r2SCAN with semicore states gives an O atom (bonded to 1 Ga and 2 Zn at 1.86 to 2.00 Å) in glassy InGaZnO₄ (sample 1, generated by quenching, no defect introduced) (remark: such values missed their lab check; a learned potential made the glass) a ¹⁷O QCC (C_Q) of 4.09 MHz.